compound & space group & case & theory & remark & result \\
\hline
added Zn atom in a-SiOCN (11% H) & - & charge +1, mean over cells' lowest sites & r2SCAN & the glass is a bond-switching model & Bader charge of Zn 0.79 e; net spin moment 1 μB \\
acac-release step SiH3OC(CH3)(CHC(CH3)(O))* ⟶ acac* + SiH3* at the Ir(100) surface & - & acac: acetylacetonate & harmonic transition-state theory on RPBE//rev-vdW-DF2 & a lower, chelated state may have been missed; the path may rise further; it probably has a faster way to split; only an estimate, as no saddle converged; a reactant or product has no intact minimum; further bonds break past the saddle & log10 of the forward rate constant in s⁻¹ (200 °C) 9.9; log10 of the forward rate constant in s⁻¹ (300 °C) 10.3; log10 of the forward rate constant in s⁻¹ (400 °C) 10.6 \\
gas-phase oxidative addition of GeH4 to Ru(tmm)(CO)2 to give RuH(GeH3)(tmm)(CO)2 & - & tmm: trimethylenemethane & ωB97M-V//ωB97X-D3(BJ) & this method missed its lab check on transition metals' reaction enthalpies; a species has a lower, rearranged form; the bond is only partly broken in the product & reaction enthalpy at 298 K -108.6 kJ/mol; Gibbs energy of reaction at 100 °C and 1 bar -54.2 kJ/mol; Gibbs energy of reaction at 200 °C and 1 bar -39.2 kJ/mol; Gibbs energy of reaction at 300 °C and 1 bar -24.3 kJ/mol; Gibbs energy of reaction at 400 °C and 1 bar -9.5 kJ/mol \\
α-quartz GeO2 & P3121 & F on O's site next to a vacancy of O, charge 0, spin 1/2, about C1 symmetry, nucleus: O with 2 Ge at 1.73 to 1.78 Å, 1.78 Å from the atom with the most spin, the lower in isotropic coupling's size of 2 such & PBEsol on HSE06 geometries & this charge is never the stable one & isotropic ¹⁷O hyperfine coupling a -28.2 MHz; axial ¹⁷O hyperfine coupling b (A∥ = a + 2b) -8.23 MHz; quadrupole coupling eQVzz/h of ¹⁷O -7.10 MHz; net spin on the atom (in its Voronoi cell) 0.050 electrons \\
reaction Al(acac)I* → AlI* + acac* on Al-terminated NiAl(100) & - & acac: acetylacetonate & optB88-vdW//rev-vdW-DF2 & this method puts whole depositions too far uphill & reaction energy (each species adsorbed separately) 0.06 eV \\
aqueous cleavage of the Si-Ge bond of SiH-Ge at a corner of a ten-atom cage cut from silicon and capped with H, as on a (111) face, with Si elsewhere (a cluster model of SiGe) by water & - & 3 further explicit waters, in pure water, associative path & r2SCAN-D4/SMD//B3LYP-D4 & this method missed its lab check; no saddle was found, so a constrained structure stands in for it & Gibbs energy of the second transition state relative to the separated reactants (Si-Ge breaks, 25 °C) 119.5 kJ/mol \\
non-crystalline HfO2 confined between the (001) faces of two Ti3AlC electrodes & - & added O atom (bonded to 6 Ti at 2.06 to 2.15 Å; 2.0 Å into the electrode from the electrode's outer plane) at O on C's site (2.0 Å into the electrode from the electrode's outer plane) in a stack & PBEsol ΔSCF on r2SCAN geometries & atoms' shifts narrowly missed their lab check; one small model of the interface; the stack's own moments are left out; the shift's zero is unsure by a few tenths of an eV; includes this model's interface dipole & core-level O 1s binding-energy shift (relative to the mean line 3 to 5.5 Å from the metal in the amorphous HfO2 without the defect) 0.97 eV; initial-state part of the O 1s shift (relative to the mean line 3 to 5.5 Å from the metal in the amorphous HfO2 without the defect) 1.55 eV; final-state (screening) part of the O 1s shift (relative to the mean line 3 to 5.5 Å from the metal in the amorphous HfO2 without the defect) -0.58 eV \\
uncovered (110) face of tungsten & - & N atom (bonded to 2 C and Hf) of intact adsorbed Hf(NEtMe)4, coverage 0.67 per nm² & RPBE ΔSCF on r2SCAN+rVV10 geometries & not checked against measurements; the hole is probably overscreened in this small cell; a charge-transfer final state, so the main line may lie higher & core-level N 1s binding-energy shift (relative to N bonded to 2 C and Hf in gaseous Hf(NEtMe)4, after adding the adsorbate-free surface's work function) 0.09 eV \\